Q: What does r2SCAN give for sodium indate (NaInO2) (R-3m, No. 166) (temperature: 300 K)?
A: The intragranular κ_lat along the a axis (grain size 100 nm) is 10 W m⁻¹ K⁻¹, the κL along b in a single 100 nm grain is 10 W m⁻¹ K⁻¹ and the lattice thermal conductivity κL of an individual 100 nm crystallite along the c axis is 3.2 W m⁻¹ K⁻¹.

Task: estimate the r2SCAN+rVV10 result for Sr2SbH (P4/nmm, No. 129) (temperature: 300 K).
Answer: intragranular κ_lat along the a axis (grain size 100 nm) 3.9 W m⁻¹ K⁻¹, κL along b in a single 100 nm grain 3.9 W m⁻¹ K⁻¹ and lattice thermal conductivity κL of an individual 100 nm crystallite along the c axis 2.4 W m⁻¹ K⁻¹

Task: estimate the r2SCAN+rVV10 result for BaGeSe2 (Pmc21, No. 26) (temperature: 300 K).
Answer: intragranular κ_lat along the a axis (grain size 100 nm) 2.0 W m⁻¹ K⁻¹, κL along b in a single 100 nm grain 1.3 W m⁻¹ K⁻¹ and lattice thermal conductivity κL of an individual 100 nm crystallite along the c axis 1.2 W m⁻¹ K⁻¹

Task: estimate the r2SCAN+U result for SrCaCo(PO4)2 (P-1, No. 2) (temperature: 600 K).
Answer: intragranular κ_lat along the a axis (grain size 100 nm) 1.2 W m⁻¹ K⁻¹, κL along b in a single 100 nm grain 1.3 W m⁻¹ K⁻¹ and lattice thermal conductivity κL of an individual 100 nm crystallite along the c axis 1.2 W m⁻¹ K⁻¹

Q: What does r2SCAN+rVV10 give for aluminum bismuth antimonide (Al2BiSb) (I-42d, No. 122) (temperature: 300 K)?
A: The intragranular κ_lat along the a axis (grain size 100 nm) is 6.5 W m⁻¹ K⁻¹, the κL along b in a single 100 nm grain is 6.5 W m⁻¹ K⁻¹ and the lattice thermal conductivity κL of an individual 100 nm crystallite along the c axis is 5.5 W m⁻¹ K⁻¹.

Q: What does r2SCAN give for pseudobrookite Sc2TiO5 (temperature: 300 K)?
A: The intragranular κ_lat along the a axis (grain size 100 nm) is 6.7 W m⁻¹ K⁻¹, the κL along b in a single 100 nm grain is 5.2 W m⁻¹ K⁻¹ and the lattice thermal conductivity κL of an individual 100 nm crystallite along the c axis is 6.1 W m⁻¹ K⁻¹.

Task: estimate the r2SCAN+rVV10 result for Hg2CdTe3 (Cc) (at 300 K).
Answer: intragranular κ_lat along the a axis (grain size 100 nm) 0.40 W m⁻¹ K⁻¹, κL along b in a single 100 nm grain 0.38 W m⁻¹ K⁻¹ and lattice thermal conductivity κL of an individual 100 nm crystallite along the c axis 0.43 W m⁻¹ K⁻¹

Task: estimate the r2SCAN result for K2Mg2Si2O7 (P-31m, No. 162) (temperature: 300 K).
Answer: intragranular κ_lat along the a axis (grain size 100 nm) 4.5 W m⁻¹ K⁻¹, κL along b in a single 100 nm grain 4.5 W m⁻¹ K⁻¹ and lattice thermal conductivity κL of an individual 100 nm crystallite along the c axis 6.7 W m⁻¹ K⁻¹

Q: What does r2SCAN give for iron germanium sulfide (Fe2GeS4) (Pnma, No. 62) (temperature: 300 K)?
A: The intragranular κ_lat along the a axis (grain size 100 nm) is 1.3 W m⁻¹ K⁻¹, the κL along b in a single 100 nm grain is 1.8 W m⁻¹ K⁻¹ and the lattice thermal conductivity κL of an individual 100 nm crystallite along the c axis is 2.2 W m⁻¹ K⁻¹.

Task: estimate the r2SCAN result for magnesium beryllium nitride (MgBe2N2) (P-3m1, No. 164) (temperature: 300 K).
Answer: intragranular κ_lat along the a axis (grain size 100 nm) 31 W m⁻¹ K⁻¹, κL along b in a single 100 nm grain 31 W m⁻¹ K⁻¹ and lattice thermal conductivity κL of an individual 100 nm crystallite along the c axis 17 W m⁻¹ K⁻¹

Task: estimate the r2SCAN result for calcium fluorovanadate (Ca5V3O12F) (P-1, No. 2) (temperature: 300 K).
Answer: intragranular κ_lat along the a axis (grain size 100 nm) 1.1 W m⁻¹ K⁻¹, κL along b in a single 100 nm grain 1.1 W m⁻¹ K⁻¹ and lattice thermal conductivity κL of an individual 100 nm crystallite along the c axis 1.1 W m⁻¹ K⁻¹

Q: What does r2SCAN give for Sm2ThS5 (Pnma) (at 600 K)?
A: The intragranular κ_lat along the a axis (grain size 100 nm) is 0.82 W m⁻¹ K⁻¹, the κL along b in a single 100 nm grain is 1.0 W m⁻¹ K⁻¹ and the lattice thermal conductivity κL of an individual 100 nm crystallite along the c axis is 0.95 W m⁻¹ K⁻¹.

Q: What does r2SCAN give for dysprosium tungsten boride (DyWB4) (Pbam, No. 55) (temperature: 600 K)?
A: The intragranular κ_lat along the a axis (grain size 100 nm) is 8.8 W m⁻¹ K⁻¹, the κL along b in a single 100 nm grain is 7.2 W m⁻¹ K⁻¹ and the lattice thermal conductivity κL of an individual 100 nm crystallite along the c axis is 8.1 W m⁻¹ K⁻¹.

Q: What does r2SCAN give for ordered Cd0.5Zn0.5GeP2 (I-4, No. 82) (temperature: 600 K)?
A: The intragranular κ_lat along the a axis (grain size 100 nm) is 4.0 W m⁻¹ K⁻¹, the κL along b in a single 100 nm grain is 4.0 W m⁻¹ K⁻¹ and the lattice thermal conductivity κL of an individual 100 nm crystallite along the c axis is 3.6 W m⁻¹ K⁻¹.

Task: estimate the r2SCAN+rVV10 result for BaSb2S4 (P21/c, No. 14) (temperature: 300 K).
Answer: intragranular κ_lat along the a axis (grain size 100 nm) 0.70 W m⁻¹ K⁻¹, κL along b in a single 100 nm grain 0.58 W m⁻¹ K⁻¹ and lattice thermal conductivity κL of an individual 100 nm crystallite along the c axis 0.49 W m⁻¹ K⁻¹

Task: estimate the r2SCAN result for strontium orthogermanate (Sr2GeO4) (I4/mmm, No. 139) (temperature: 600 K).
Answer: intragranular κ_lat along the a axis (grain size 100 nm) 4.0 W m⁻¹ K⁻¹, κL along b in a single 100 nm grain 4.0 W m⁻¹ K⁻¹ and lattice thermal conductivity κL of an individual 100 nm crystallite along the c axis 2.9 W m⁻¹ K⁻¹

Task: estimate the r2SCAN result for Tb2SiO4Se (Pbcm) (at 300 K).
Answer: intragranular κ_lat along the a axis (grain size 100 nm) 1.8 W m⁻¹ K⁻¹, κL along b in a single 100 nm grain 2.9 W m⁻¹ K⁻¹ and lattice thermal conductivity κL of an individual 100 nm crystallite along the c axis 1.8 W m⁻¹ K⁻¹

Task: estimate the r2SCAN+rVV10 result for tin selenide (SnSe) (P21/m, No. 11) (temperature: 300 K).
Answer: intragranular κ_lat along the a axis (grain size 100 nm) 1.1 W m⁻¹ K⁻¹, κL along b in a single 100 nm grain 1.8 W m⁻¹ K⁻¹ and lattice thermal conductivity κL of an individual 100 nm crystallite along the c axis 0.67 W m⁻¹ K⁻¹

Task: estimate the r2SCAN+rVV10 result for Cu6TaNbTe8 (P-4m2) (at 600 K).
Answer: intragranular κ_lat along the a axis (grain size 100 nm) 1.5 W m⁻¹ K⁻¹, κL along b in a single 100 nm grain 1.5 W m⁻¹ K⁻¹ and lattice thermal conductivity κL of an individual 100 nm crystallite along the c axis 1.5 W m⁻¹ K⁻¹

Q: What does r2SCAN+U give for nickel platinum oxide (NiPt2O6) (P-31m, No. 162) (temperature: 600 K) (remark: metallic, and in good metals electrons carry most of the heat; the lattice part leaves out scattering by electrons, so may be too high)?
A: The intragranular κ_lat along the a axis (grain size 100 nm) is 8.8 W m⁻¹ K⁻¹, the κL along b in a single 100 nm grain is 8.8 W m⁻¹ K⁻¹ and the lattice thermal conductivity κL of an individual 100 nm crystallite along the c axis is 3.7 W m⁻¹ K⁻¹.

Q: What does r2SCAN give for lanthanum oxyselenide (La2O2Se) (P63/mmc, No. 194) (temperature: 300 K)?
A: The intragranular κ_lat along the a axis (grain size 100 nm) is 6.5 W m⁻¹ K⁻¹, the κL along b in a single 100 nm grain is 6.5 W m⁻¹ K⁻¹ and the lattice thermal conductivity κL of an individual 100 nm crystallite along the c axis is 4.0 W m⁻¹ K⁻¹.

Q: What does r2SCAN give for RbLiU2S5 (I4/mcm) (at 300 K)?
A: The intragranular κ_lat along the a axis (grain size 100 nm) is 1.6 W m⁻¹ K⁻¹, the κL along b in a single 100 nm grain is 1.6 W m⁻¹ K⁻¹ and the lattice thermal conductivity κL of an individual 100 nm crystallite along the c axis is 0.87 W m⁻¹ K⁻¹.

Q: What does r2SCAN+rVV10 give for gold aluminum telluride (AuAl5Te8) (P-42m, No. 111) (temperature: 600 K)?
A: The intragranular κ_lat along the a axis (grain size 100 nm) is 0.72 W m⁻¹ K⁻¹, the κL along b in a single 100 nm grain is 0.72 W m⁻¹ K⁻¹ and the lattice thermal conductivity κL of an individual 100 nm crystallite along the c axis is 0.25 W m⁻¹ K⁻¹.

Task: estimate the r2SCAN+rVV10 result for potassium palladium selenide (K2Pd3Se4) (Fddd, No. 70) (temperature: 300 K).
Answer: intragranular κ_lat along the a axis (grain size 100 nm) 1.3 W m⁻¹ K⁻¹, κL along b in a single 100 nm grain 1.3 W m⁻¹ K⁻¹ and lattice thermal conductivity κL of an individual 100 nm crystallite along the c axis 0.33 W m⁻¹ K⁻¹